## trigonal CaVSbO6 (P-31c, trigonal)
DFT-r2SCAN results
hole mass (in the ab plane): 5.8 m_e
hole mass (along c): 4.5 m_e

## orthorhombic CsAgSe4 (P212121, orthorhombic)
r2SCAN+rVV10 results
mean Bader basin volume (Cs): 36.1 Å³
mean Bader basin volume (Ag): 22.1 Å³
mean Bader basin volume (Se): 30.4 Å³

## monoclinic RbNiNpS3 (P21/m, monoclinic)
r2SCAN+rVV10 results
band centre from the Fermi level (filled shells, Np 5f): -1.05 eV
electrons per atom (filled shells, S 3p): 4.7
band centre from the Fermi level (filled shells, S 3p): -3.42 eV

## Zr2AgIn2 (C2/m)
DFT-r2SCAN results
electrons per atom (filled shells, In 5p): 2.3
band centre from the Fermi level (filled shells, In 5p): -3.04 eV

## orthorhombic LaPdZn2Al (Imm2, orthorhombic)
DFT-r2SCAN results
states at the Fermi level: 0.69 per eV per atom

## orthorhombic molybdenum trioxide (Cmcm, orthorhombic)
DFT-r2SCAN results
elastic constant (C11): 125 GPa
elastic constant (C12): 61.5 GPa
elastic constant (C13): 90.5 GPa
elastic constant (C22): 127 GPa
elastic constant (C23): 68.0 GPa
elastic constant (C33): 317 GPa

## Ag3In2(AsO4)3 (C2/c)
DFT-HSE06 results
computed band gap: 1.89 eV

## monoclinic LaMoN3 (Pm, monoclinic)
DFT-r2SCAN results
electrons per atom (filled shells, N 2p): 3.9
band centre from the valence band top (filled shells, N 2p): -2.92 eV